compound; space group; theory; result
Sc3BC3; P4/mmm; DFT-r2SCAN; atomic volume 12.3 Å3/atom
Ag2KCsTe2; P-3m1; DFT-r2SCAN; harmonic mean of the directional hole effective masses 0.187 mₑ